Σ7 (41-50)[0001] symmetric tilt grain boundary in hcp Ru by r2SCAN + Landauer transport (remark: this method missed its lab check) -> RA product 0.777 fΩ m², average reflection probability R 52.9 %, area-normalised Landauer conductance, G/A 0.6806 ×10¹⁵ S/m²
Σ5 (001) twist grain boundary in fcc Ir by r2SCAN + Landauer transport (remark: this method missed its lab check) -> RA product 0.603 fΩ m², average reflection probability R 55.0 %, area-normalised Landauer conductance, G/A 0.9116 ×10¹⁵ S/m²
Σ55 (9-52)[11-2] symmetric tilt grain boundary in bcc Nb by r2SCAN + Landauer transport (remark: this method missed its lab check) -> RA product 0.650 fΩ m², average reflection probability R 55.1 %, area-normalised Landauer conductance, G/A 0.8484 ×10¹⁵ S/m²
[1-10]-tilt symmetric (118) grain boundary in MoSi2 (C11b structure) by r2SCAN + Landauer transport (remark: this method missed its lab check on pure metals' clean boundaries; sensitive to the cell, as the crystal has few channels; may not be converged) -> RA product 10.2 fΩ m², average reflection probability R 57.7 %, area-normalised Landauer conductance, G/A 0.05644 ×10¹⁵ S/m²
asymmetric (-5 -3 4)/(-3 2 1) interface between θ-CuAl2 grains misoriented by 31° by PBEsol + Landauer transport (remark: the same calculation in r2SCAN missed its lab check on pure metals' clean boundaries) -> RA product 0.932 fΩ m², average reflection probability R for electrons incident from the (-5 -3 4) grain 48.5 %, average reflection probability R for electrons incident from the (-3 2 1) grain 46.9 %, area-normalised Landauer conductance, G/A 0.5121 ×10¹⁵ S/m²
the Σ19 (331)[1-10] symmetric tilt grain boundary in fcc Au by PBEsol + Landauer transport (remark: the same calculation in r2SCAN missed its lab check) -> RA product 0.336 fΩ m², average reflection probability R 22.9 %, area-normalised Landauer conductance, G/A 0.6832 ×10¹⁵ S/m²
Σ11 (113)[1-10] symmetric tilt grain boundary in CsCl-type RuAl by PBEsol + Landauer transport (remark: the same calculation in r2SCAN missed its lab check on pure metals' clean boundaries) -> RA product 0.583 fΩ m², average reflection probability R 43.8 %, area-normalised Landauer conductance, G/A 0.7521 ×10¹⁵ S/m²
metal stack of fcc Cu(111), 4 atomic planes of hexagonal close-packed Ru(0001), and fcc Cu(111), bottom-up layer order, 13:12:13 surface meshes in the common cell, largest strain 1.8%, in-plane misorientation of close-packed rows 16° between layers 1 and 2 and 16° between layers 2 and 3, crystal axes of the two leads aligned by PBEsol + Landauer transport (remark: the same calculation in r2SCAN missed its lab check on sharp joins of pure metals; an idealized interface) -> RA product 1.11 fΩ m², average reflection probability R 55.3 %, area-normalised Landauer conductance, G/A 0.4970 ×10¹⁵ S/m²
the Σ25 (430)[001] symmetric tilt grain boundary in bcc W by PBEsol + Landauer transport (remark: the same calculation in r2SCAN missed its lab check) -> RA product 0.873 fΩ m², average reflection probability R 44.0 %, area-normalised Landauer conductance, G/A 0.5048 ×10¹⁵ S/m²
fcc Ir(111)/TaC(001)/fcc Ir(111) junction with 4 atomic layers of rock-salt TaC, bottom-up layer order, 15:10:15 surface meshes in the common cell, largest strain 2.4%, in-plane misorientation of close-packed rows 4° between layers 1 and 2 and 4° between layers 2 and 3, crystal axes of the two leads aligned by LAK + Landauer transport (remark: the same calculation in r2SCAN missed its lab check on sharp joins of pure metals; an idealized interface) -> RA product 3.34 fΩ m², average reflection probability R 86.0 %, area-normalised Landauer conductance, G/A 0.2575 ×10¹⁵ S/m²
Σ55 (756)[11-2] symmetric tilt grain boundary in bcc Ta by PBEsol + Landauer transport (remark: the same calculation in r2SCAN missed its lab check) -> RA product 0.557 fΩ m², average reflection probability R 49.6 %, area-normalised Landauer conductance, G/A 0.8904 ×10¹⁵ S/m²
fcc Rh(111) / Pd3Si-terminated Fe2P-type Pd2Si(0001) junction, stacking from bottom to top, 16:3 coincidence cell, strain ≤ 2.1%, close-packed rows rotated by 21° from one crystal to the next by r2SCAN + Landauer transport (remark: this method missed its lab check on sharp joins of pure metals; an idealized interface; may not be converged; it has moments that may be an artifact; a lower structure may exist) -> RA product 2.53 fΩ m², average probability that an electron coming from the lower Rh is reflected 87.9 %, mean electron reflection probability for incidence from the upper Pd2Si 45.1 %, area-normalised Landauer conductance, G/A 0.2626 ×10¹⁵ S/m²